Computed values

With r2SCAN, we obtain for the 12 O atoms (those within 4 Å of the defect) at an O vacancy (charge 0; the missing O was bonded to 1 In, 1 Ga and 2 Zn; nearest metals In at 1.5 Å, Zn at 1.8 Å, Ga at 2.0 Å, Zn at 2.5 Å and Ga at 3.6 Å) in amorphous In-Ga-Zn oxide (In:Ga:Zn = 1:3:2) (remark: not checked against measurements; a learned potential made the glass) a mean initial-state O 1s binding-energy shift (relative to the same atoms without the defect) of 0.08 eV. Calculations on a Ga atom (bonded to 3 N at 1.94 Å; 2.0 Å from the defect's centre; 1.0 Å into the Al0.25Ga0.75N from the interface at the N face (000-1) of GaN) at an N vacancy (charge +1; 1.6 Å into the Al0.25Ga0.75N from the interface at the N face (000-1) of GaN) in a stack of Al₀.₂₅Ga₀.₇₅N grown pseudomorphically on GaN(0001) with HSE06 ΔSCF (remark: atoms' shifts narrowly missed their lab check; one small model of the interface; the alloy is an ordered stand-in; includes this model's interface dipole) yield a core-level Ga 2p binding-energy shift (relative to the mean line inside the GaN without the defect) of 0.59 eV.